DFT results

- Tl3BiCl6 (P42/m), electrons: r²SCAN + spin-orbit coupling thermopower S with 1e+18 carriers/cm³ at 900 K -634 μV K⁻¹, thermopower S with 1e+19 carriers/cm³ at 900 K -436 μV K⁻¹, thermopower S with 1e+20 carriers/cm³ at 900 K -243 μV K⁻¹, thermopower S with 1e+21 carriers/cm³ at 900 K -71 μV K⁻¹
- Rh5Mg2GeB2 (P4/mbm), conduction electrons: r²SCAN + spin-orbit coupling (remark: The undoped crystal's own electrons and holes change the coefficient by 10 μV/K or more up to 10²¹ per cm³ at 300 K, up to 10²¹ at 600 K and up to 10²¹ at 900 K, and the second set's often at heavier doping and lower temperature too. Those values, of which some even have their sign reversed, hang on the overlap, and on giving electrons and holes the same relaxation time. r2SCAN can close a real gap) thermopower S with 1e+18 carriers/cm³ at 900 K 28 μV K⁻¹, thermopower S with 1e+19 carriers/cm³ at 900 K 28 μV K⁻¹, thermopower S with 1e+20 carriers/cm³ at 900 K 27 μV K⁻¹, thermopower S with 1e+21 carriers/cm³ at 900 K 18 μV K⁻¹
- GaS (gallium sulfide) (R-3m), conduction electrons: r²SCAN + spin-orbit coupling thermopower S with 1e+18 carriers/cm³ at 900 K -708 μV K⁻¹, thermopower S with 1e+19 carriers/cm³ at 900 K -510 μV K⁻¹, thermopower S with 1e+20 carriers/cm³ at 900 K -315 μV K⁻¹, thermopower S with 1e+21 carriers/cm³ at 900 K -136 μV K⁻¹
- NaInSe2 (sodium indium selenide) (R-3m), conduction electrons: HSE06 + spin-orbit coupling thermopower S with 1e+18 carriers/cm³ at 900 K -610 μV K⁻¹, thermopower S with 1e+19 carriers/cm³ at 900 K -413 μV K⁻¹, thermopower S with 1e+20 carriers/cm³ at 900 K -223 μV K⁻¹, thermopower S with 1e+21 carriers/cm³ at 900 K -77 μV K⁻¹
- Ga2Ag2Se3S (C2), conduction electrons: r²SCAN + spin-orbit coupling thermopower S with 1e+18 carriers/cm³ at 900 K -381 μV K⁻¹, thermopower S with 1e+19 carriers/cm³ at 900 K -197 μV K⁻¹, thermopower S with 1e+20 carriers/cm³ at 900 K -70 μV K⁻¹
- K2ZnCr4O14·2H2O (P-1), electrons: HSE06 + spin-orbit coupling (remark: The electrons are so heavy that they may hop rather than move in bands, which the calculation assumes) thermopower S with 1e+18 carriers/cm³ at 900 K -821 μV K⁻¹, thermopower S with 1e+19 carriers/cm³ at 900 K -623 μV K⁻¹, thermopower S with 1e+20 carriers/cm³ at 900 K -424 μV K⁻¹, thermopower S with 1e+21 carriers/cm³ at 900 K -227 μV K⁻¹
- low-temperature monoclinic BaBiO3 (P21/c), electrons: HSE06 + spin-orbit coupling thermopower S with 1e+18 carriers/cm³ at 900 K -177 μV K⁻¹, thermopower S with 1e+19 carriers/cm³ at 900 K -317 μV K⁻¹, thermopower S with 1e+20 carriers/cm³ at 900 K -185 μV K⁻¹
- WTe2 (P-6m2), holes: HSE06 + spin-orbit coupling thermopower S with 1e+18 carriers/cm³ at 900 K 442 μV K⁻¹, thermopower S with 1e+19 carriers/cm³ at 900 K 396 μV K⁻¹, thermopower S with 1e+20 carriers/cm³ at 900 K 208 μV K⁻¹, thermopower S with 1e+21 carriers/cm³ at 900 K 75 μV K⁻¹
- CaPtSi (calcium platinum silicide) (P2_13), conduction electrons: r²SCAN + spin-orbit coupling (remark: The undoped crystal's own electrons and holes change the coefficient by 10 μV/K or more up to 10²¹ per cm³ at 300 K, up to 10²¹ at 600 K and up to 10²¹ at 900 K, and the second set's often at heavier doping and lower temperature too. Those values, of which some even have their sign reversed, hang on the overlap, and on giving electrons and holes the same relaxation time. HSE06 gives these bands no gap) thermopower S with 1e+18 carriers/cm³ at 900 K 23 μV K⁻¹, thermopower S with 1e+19 carriers/cm³ at 900 K 23 μV K⁻¹, thermopower S with 1e+20 carriers/cm³ at 900 K 23 μV K⁻¹, thermopower S with 1e+21 carriers/cm³ at 900 K 23 μV K⁻¹
- NaLa2C3O9F (P-6m2), p-type conduction: r²SCAN + spin-orbit coupling thermopower S with 1e+18 carriers/cm³ at 900 K 705 μV K⁻¹, thermopower S with 1e+19 carriers/cm³ at 900 K 507 μV K⁻¹, thermopower S with 1e+20 carriers/cm³ at 900 K 308 μV K⁻¹, thermopower S with 1e+21 carriers/cm³ at 900 K 114 μV K⁻¹
- HoBi (Fm-3m), electrons: HSE06 thermopower S with 1e+18 carriers/cm³ at 900 K -14 μV K⁻¹, thermopower S with 1e+19 carriers/cm³ at 900 K -14 μV K⁻¹, thermopower S with 1e+20 carriers/cm³ at 900 K -15 μV K⁻¹, thermopower S with 1e+21 carriers/cm³ at 900 K -24 μV K⁻¹
- RbAlF4 (rubidium aluminum fluoride) (P4/mmm), p-type conduction: HSE06 + spin-orbit coupling thermopower S with 1e+18 carriers/cm³ at 900 K 901 μV K⁻¹, thermopower S with 1e+19 carriers/cm³ at 900 K 702 μV K⁻¹, thermopower S with 1e+20 carriers/cm³ at 900 K 504 μV K⁻¹, thermopower S with 1e+21 carriers/cm³ at 900 K 306 μV K⁻¹
- Ca3SeS2 (P-3m1), electrons: HSE06 + spin-orbit coupling thermopower S with 1e+18 carriers/cm³ at 900 K -637 μV K⁻¹, thermopower S with 1e+19 carriers/cm³ at 900 K -439 μV K⁻¹, thermopower S with 1e+20 carriers/cm³ at 900 K -246 μV K⁻¹, thermopower S with 1e+21 carriers/cm³ at 900 K -86 μV K⁻¹
- IrF3 (R-3c), electrons: HSE06 + spin-orbit coupling thermopower S with 1e+18 carriers/cm³ at 900 K -870 μV K⁻¹, thermopower S with 1e+19 carriers/cm³ at 900 K -672 μV K⁻¹, thermopower S with 1e+20 carriers/cm³ at 900 K -474 μV K⁻¹, thermopower S with 1e+21 carriers/cm³ at 900 K -276 μV K⁻¹
- DySe2 (dysprosium selenide) (P4/nmm), p-type conduction: r²SCAN + spin-orbit coupling (remark: The undoped crystal's own electrons and holes change the coefficient by 10 μV/K or more up to 10²⁰ per cm³ at 300 K, up to 10²¹ at 600 K and up to 10²¹ at 900 K, and the second set's often at heavier doping and lower temperature too. Those values hang on the overlap, and on giving electrons and holes the same relaxation time. r2SCAN can close a real gap) thermopower S with 1e+18 carriers/cm³ at 900 K 1 μV K⁻¹, thermopower S with 1e+19 carriers/cm³ at 900 K 1 μV K⁻¹, thermopower S with 1e+20 carriers/cm³ at 900 K 1 μV K⁻¹, thermopower S with 1e+21 carriers/cm³ at 900 K 0 μV K⁻¹
- magnetoplumbite-type Al12CaO19, p-type conduction: r²SCAN + spin-orbit coupling thermopower S with 1e+18 carriers/cm³ at 900 K 664 μV K⁻¹, thermopower S with 1e+19 carriers/cm³ at 900 K 465 μV K⁻¹, thermopower S with 1e+20 carriers/cm³ at 900 K 267 μV K⁻¹, thermopower S with 1e+21 carriers/cm³ at 900 K 78 μV K⁻¹
- YLaO2Te (I4mm), conduction electrons: HSE06 + spin-orbit coupling thermopower S with 1e+18 carriers/cm³ at 900 K -755 μV K⁻¹, thermopower S with 1e+19 carriers/cm³ at 900 K -557 μV K⁻¹, thermopower S with 1e+20 carriers/cm³ at 900 K -358 μV K⁻¹, thermopower S with 1e+21 carriers/cm³ at 900 K -155 μV K⁻¹
- La2HfO5 (lanthanum hafnium oxide) (C2/c), conduction electrons: r²SCAN + spin-orbit coupling thermopower S with 1e+18 carriers/cm³ at 900 K -632 μV K⁻¹, thermopower S with 1e+19 carriers/cm³ at 900 K -434 μV K⁻¹, thermopower S with 1e+20 carriers/cm³ at 900 K -242 μV K⁻¹, thermopower S with 1e+21 carriers/cm³ at 900 K -92 μV K⁻¹
- Sr4Hf3O10 (strontium hafnium oxide) (I4/mmm), conduction electrons: HSE06 + spin-orbit coupling thermopower S with 1e+18 carriers/cm³ at 900 K -591 μV K⁻¹, thermopower S with 1e+19 carriers/cm³ at 900 K -394 μV K⁻¹, thermopower S with 1e+20 carriers/cm³ at 900 K -206 μV K⁻¹, thermopower S with 1e+21 carriers/cm³ at 900 K -96 μV K⁻¹
- Ba2Ni3O8 (barium nickel oxide) (C2/m), conduction electrons: r²SCAN+U + spin-orbit coupling (remark: The undoped crystal's own electrons and holes change the coefficient by 10 μV/K or more up to 10¹⁸ per cm³ at 600 K and up to 10¹⁹ at 900 K, and the second set's often at heavier doping and lower temperature too. Those values hang on the gap, and on giving electrons and holes the same relaxation time. HSE06 gives these bands a gap of 2.23 eV) thermopower S with 1e+18 carriers/cm³ at 900 K -99 μV K⁻¹, thermopower S with 1e+19 carriers/cm³ at 900 K -454 μV K⁻¹, thermopower S with 1e+20 carriers/cm³ at 900 K -451 μV K⁻¹, thermopower S with 1e+21 carriers/cm³ at 900 K -258 μV K⁻¹
- Sr2Ti6O11N2 (Cm), holes: HSE06 + spin-orbit coupling (remark: The holes are so heavy that they may hop rather than move in bands, which the calculation assumes) thermopower S with 1e+18 carriers/cm³ at 900 K 786 μV K⁻¹, thermopower S with 1e+19 carriers/cm³ at 900 K 588 μV K⁻¹, thermopower S with 1e+20 carriers/cm³ at 900 K 390 μV K⁻¹, thermopower S with 1e+21 carriers/cm³ at 900 K 194 μV K⁻¹
- HfBa2Se2S2 (I4/mmm), conduction electrons: HSE06 + spin-orbit coupling thermopower S with 1e+18 carriers/cm³ at 900 K -540 μV K⁻¹, thermopower S with 1e+19 carriers/cm³ at 900 K -343 μV K⁻¹, thermopower S with 1e+20 carriers/cm³ at 900 K -148 μV K⁻¹
- SrSeO3 (Pnma), electrons: r²SCAN + spin-orbit coupling thermopower S with 1e+18 carriers/cm³ at 900 K -793 μV K⁻¹, thermopower S with 1e+19 carriers/cm³ at 900 K -595 μV K⁻¹, thermopower S with 1e+20 carriers/cm³ at 900 K -396 μV K⁻¹, thermopower S with 1e+21 carriers/cm³ at 900 K -195 μV K⁻¹
- Y2AgCuO4 (yttrium silver copper oxide) (P-6m2), conduction electrons: r²SCAN + spin-orbit coupling thermopower S with 1e+18 carriers/cm³ at 900 K -643 μV K⁻¹, thermopower S with 1e+19 carriers/cm³ at 900 K -445 μV K⁻¹, thermopower S with 1e+20 carriers/cm³ at 900 K -253 μV K⁻¹, thermopower S with 1e+21 carriers/cm³ at 900 K -104 μV K⁻¹